PET-OMat-S (machine-learned potential) predicts that rhombohedral copper nickel carbide Cu3Ni3C2 in R-3 (periodic 2/2 multilayer) has a formation enthalpy of 0.29 eV atom⁻¹. rev-vdW-DF2 gives rock-salt indium nitride a formation enthalpy of 0.15 eV atom⁻¹. Measurements on InN (P63mc) find a formation enthalpy of -4.1 kcal/mol (298.15 K).